DFT results

PBE+D3(BJ) gives neutral V(Ba) in BaCdPF (P4/nmm) (supercell size: 32 atoms, reference: pure elements) (remark: doubtful: it includes the strain energy of another functional's geometry) a formation enthalpy of 6.60 eV.
PBEsol predicts that neutral Ge(Si) (next to 4 Ge) in Si4Ge3Sn (P3m1) (supercell size: 32 atoms, reference: pure elements) has a formation enthalpy of -0.07 eV.
PBEsol gives neutral V(N) (next to 1 In and 5 Sc) in yttrium scandium indium nitride (YSc3InN5) (Cm) (supercell size: 30 atoms, reference: pure elements) (remark: doubtful: it includes the strain energy of another functional's geometry) a formation enthalpy of 2.98 eV.
PET-OMAD-S (machine-learned potential) gives a neutral W vacancy in WO3 (P-421m) (32-atom cell, W-rich) a formation enthalpy of 12.46 eV.